Formula & Space group & Case & Method & Density of states within about 0.4 eV of the Fermi level [states/eV per atom] \\
\hline
CaScSb & P4/nmm & neutral Sb interstitial, 24-atom cell & DFT-PBEsol & 0.910 \\